Computed values

ordered Zn0.5Cd0.5S in P-4m2 by PBEsol+D3(BJ) -> volume 21.0 Å³ per atom
BiSb3Se4Te2, neutral missing Se atom (VSe) (site 1 of 4) in a sheet, cell size N_atoms = 20 by HSE06@PBE -> electron affinity 4.40 eV
ZnAl2O4 spinel in Fd-3m, neutral interstitial H atom (H_i), relative to the pure elements, supercell of 28 atoms by MACE-MPA-0 (machine-learned potential) -> formation energy E_f 2.66 eV
MoSeS in C2/m, sheet, 2 layers by r2SCAN+D3(BJ) -> cleaving energy 0.45 J/m^2
ordered As2Se0.5S2.5, 2D sheet by WC (remark: doubtful: it includes the strain energy of another functional's geometry) -> enthalpy of mixing from the two-dimensional end members As2Se3 and As2S3 of the same structure type -5.749 meV/atom
HfSi2C3 in Cmc2_1, (110)-oriented surface, slab thickness = 14.9 Å by HSEsol -> electron affinity 3.09 eV
AlSb in F-43m, (110) surface, 6.6 Å film by r2SCAN meta-GGA -> E_surf 0.69 J/m^2
InGaSeTe in Cm, 2D sheet, 2 ML by PBE+D3(BJ) -> cleaving energy 0.28 J/m^2
SnGe2Bi3Sb3Se12, 2D sheet by revPBE -> DOS near E_F (about ±0.4 eV) 0.140 states/eV per atom
ordered Sn0.5Ge1.5Pb in I-4m2 by GGA-PBE -> formation energy per atom 0.19 eV per atom
In5GaSe6 in Cm, 2D sheet, 2 ML by HSE06@PBE -> calculated lowest direct band-gap energy E_dir 1.761 eV
cristobalite-type GeO2 in P4_12_12 by PBE+D3 (remark: doubtful: it includes the strain energy of another functional's geometry) -> formation energy per atom -1.59 eV per atom [experiment: GeO2 (hexagonal, P3121): formation enthalpy -557.82 kJ/mol, or -1.9271 eV/atom (298 K)]
L10 NiFe in P4/mmm, neutral missing Ni atom (VNi), cell size N_atoms = 32 by GGA-PBEsol -> DOS near E_F (about ±0.4 eV) 0.861 states/eV per atom, spin polarization near the Fermi level -30.39 %, net μ_spin per cell 50.52 Bohr magnetons, largest on-site spin moment 2.592 Bohr magnetons
CdPSe3 in R-3 by r2SCAN+D3(BJ) -> volume 24.7 Å³ per atom
Ag, (0001)-oriented slab, approximately 7 Å thick, with Au on the outermost Ag sites by RPBE -> DOS near E_F (about ±0.2 eV) 0.308 states/eV per atom
B20 AlPt, (001)-oriented surface, slab thickness = 7.3 Å by GGA-PBEsol -> average nearest-neighbor distance 2.525 Å, vertical distance between the film's topmost and bottommost nuclei 5.561 Å, shortest nearest-neighbor distance 2.490 Å
Re3N in Amm2, biaxially strained by +3% in the (11-20) plane by GGA-PBEsol -> DOS near E_F (about ±0.4 eV) 0.473 states/eV per atom
BaSrHfTaO6 in F-43m, Sb substituting for Ta, 1 in 4 by GGA-PBE -> DOS near E_F (about ±0.4 eV) 0.118 states/eV per atom
ordered Ga0.5Al0.5As in P1, neutral missing Ga atom (VGa) (site 2 of 3), cell size N_atoms = 24 by DFT-LDA -> calculated widest band gap in the vicinity of the Fermi level 0.827 eV, calculated energy gap between occupied and unoccupied states 0.000 eV
SnSi2 in F222, substitutional P impurity at the Si site (PSi) (next to 4 Si), 1-in-20 doping, with +1.6% equibiaxial strain parallel to (110) by GGA-PBEsol -> a-axis length 5.693 Å, b-axis lattice constant 5.892 Å, unit-cell edge length c 17.71 Å, average nearest-neighbor distance at the 4-coordinate dopant site 2.403 Å, atomic volume change ΔΩ/Ω_0 -0.350 %
PtNi6 in C2/m by GGA-PBEsol -> DOS near E_F (about ±0.2 eV) 1.637 states/eV per atom, spin polarization near the Fermi level -75.22 %, largest on-site spin moment 0.663 Bohr magnetons
SnSi2CGe2 in Imm2 by PET-MAD-S 1.6 (machine-learned potential) -> VRH shear modulus G 52.19 GPa, polycrystalline Young's modulus (Hill) 132.1 GPa
Nb2Mo3 in C2/m, (100)-oriented surface, slab thickness = 19.4 Å by DFT-LDA -> electron work function 4.30 eV
Ta3W3C5 in Cm by r2SCAN meta-GGA -> formation energy per atom -0.29 eV per atom